## Tl₃TeO₃F₃ (R3)
PBEsol results
m_e*: 0.69 m₀

## SrB₂PtO₆ (R3̄)
PBEsol results
m_e*: 2.53 m₀

## Pb₄SSeTe₂ (Imma), [010]–[001] shear strain: +1.5%
r²SCAN results
m_e*: 0.15 m₀

## CS₂ (Pa3̄)
rev-vdW-DF2 results
m_e*: 2.07 m₀

## TiS₃ (P2₁/m), [010]–[001] shear strain: +1.5%
rev-vdW-DF2 results
remark: doubtful: the gap is so narrow that the bands may be inverted
m_e*: 0.84 m₀

## TiAgF6 (P-1)
TM results
remark: doubtful
m_e*: 1.72 m₀

## RbLi₂BrCl₂ (Immm), ε_[010] = +0.8%, uniaxial
LDA results
m_e*: 0.38 m₀

## C8H6N2O2Se4 (P-1), +1.6% biaxial strain in the (100) plane, other dimensions held
LDA results
remark: doubtful
m_e*: 0.67 m₀

## C₂H₂N₄O₁₂ (P2₁/c)
r²SCAN results
m_e*: 7.79 m₀

## C₂₀H₂₈O₄ (P1̄)
rVV10 results
remark: doubtful: the cell isn't fully relaxed
m_e*: 1.15 m₀

## C₃₂H₃₀O₈S₂ (P1̄), P = 1 GPa
vdW-DF-cx results
remark: doubtful: the result may have an error that comes from the set-up or the analysis
m_e*: 4.20 m₀

## C24H14N2O2Se2 (P21/c)
PBEsol results
remark: doubtful
m_e*: 4.36 m₀

## Rb₂CaMgBi₂ (P4̄m2)
vdW-DF3-opt2 results
m_e*: 0.09 m₀

## HfAl₂F₈ (C2/m)
TM results
remark: doubtful
m_e*: 4.81 m₀

## C₁₀H₄Br₂N₄S₄ (P2₁/c)
LDA results
m_e*: 1.70 m₀

## Ag₂Ge₄O₉ (Pca2₁)
HISS results
m_e*: 0.35 m₀

## Cs4WO5 (I4)
r²SCAN results
m_e*: 0.55 m₀

## Sr₄PbSnS₆ (C2/m)
r²SCAN results
remark: doubtful
m_e*: 0.24 m₀

## Na₂MgH₄ (I4/mmm)
LDA results
m_e*: 0.56 m₀

## Ga₂Se₂S (Cm), constrained to the Sb₂Se₂S lattice
sX-LDA results
remark: doubtful: a control may not isolate what it is meant to, or may not be quite as described
m_e*: 0.11 m₀

## orthorhombic GeS (Pnma), [010]–[001] shear strain: +1.8%
rev-vdW-DF2 results
m_e*: 0.26 m₀

## La₂STeH₂ (P3̄m1), ε_[11̄00] = +3%, uniaxial
PBEsol+D3(BJ) results
m_e*: 0.36 m₀

## GeH4 (C2/c), at 2 GPa
r²SCAN-L results
m_e*: 0.50 m₀

## Cd5Zn2S6Se (R3m), -2% uniaxial strain along [0001]
r²SCAN results
m_e*: 0.16 m₀

## KInP₂S₇ (C2), P = 0.5 GPa
r²SCAN results
m_e*: 1.57 m₀

## ZnGa2S4 (P-3m1), at 4 GPa
HSE06+D3 results
remark: doubtful
m_e*: 0.25 m₀

## LaIrH₆ (R3̄m)
PBEsol results
m_e*: 0.57 m₀

## ScLiO₂ (P6₃/mmc)
PBEsol results
m_e*: 0.57 m₀

## beta-PbO (Pbcm), +2.4% equibiaxial strain in (100)
MGGAC results
m_e*: 0.34 m₀

## MgSnH₆ (P312)
WC results
m_e*: 0.25 m₀

## Gd₂WO₆ (I4̄2m)
PBEsol results
m_e*: 2.14 m₀

## Cs₂GeCl₅Br (I4mm)
HSE06 results
m_e*: 0.65 m₀